First-principles data

compound  symmetry  case  theory  remark  result
tetragonal LiLaTi2O6  I-42m  external pressure of 3 GPa  RPBE  doubtful  hole mass (harmonic mean over directions) 2.377 m_e
W4S7Se  P3m1  +1% biaxial strain in the (0001) plane  DFT (LDA)  -  hole mass (harmonic mean over directions) 0.756 m_e
monoclinic InGaAlN3  Cc  -  DFT-PBEsol  -  hole mass (harmonic mean over directions) 0.458 m_e
trigonal In3GaTe2Se2  P3m1  under biaxial strain of -0.5% in the (0001) plane  PBE+D3(BJ)  -  hole mass (harmonic mean over directions) 0.105 m_e; energy relative to the unstrained cell 0.409 meV/atom; mean in-plane stress, positive in tension -0.384 GPa
trigonal ordered Al0.25Ga0.75N  P3m1  -  AM05  -  hole mass (harmonic mean over directions) 0.524 m_e
Mg2HfSiO6  Cc  -  DFT-r2SCAN  doubtful  hole mass (harmonic mean over directions) 2.901 m_e
bixbyite Al2O3  Ia-3  -  mBJ  -  hole mass (harmonic mean over directions) 4.118 m_e
rhombohedral MgAl2S2Se2  R-3m  under biaxial strain of -2.4% in the (0001) plane  SCAN  -  hole mass (harmonic mean over directions) 0.926 m_e
orthorhombic K2PO3F  Pnma  uniaxial ε_[100] = +2.4%, ε⊥ = 0  DFT-PBEsol  doubtful  hole mass (harmonic mean over directions) 3.644 m_e
monoclinic Pb2ZrSnSe6  Cm  +2.25% [100]/[010] shear strain  DFT-PBEsol  -  hole mass (harmonic mean over directions) 0.814 m_e; energy relative to the unstrained cell 0.525 meV/atom; shear stress 0.239 GPa
tetragonal ordered Hf0.5Ti0.5O2  P-4m2  -  DFT-r2SCAN  doubtful  hole mass (harmonic mean over directions) 1.253 m_e
CsCl-type CsBr  -  external pressure of 1 GPa  DFT (LDA)  doubtful  hole mass (harmonic mean over directions) 0.994 m_e
rhombohedral InAl3P2As2  R3m  under biaxial strain of -1.5% in the (0001) plane  DFT-PBE  -  hole mass (harmonic mean over directions) 0.286 m_e
monoclinic HfO2  C2/m  biaxially strained by +1.6% in the (100) plane, cell otherwise fixed  GLLB-SC  doubtful  hole mass (harmonic mean over directions) 5.689 m_e
Sc3Y2N5  Immm  -  DFT-r2SCAN  -  hole mass (harmonic mean over directions) 0.367 m_e
rhombohedral Pb4Sb2S5Te2  R-3m  -  r²SCAN+rVV10  -  hole mass (harmonic mean over directions) 0.136 m_e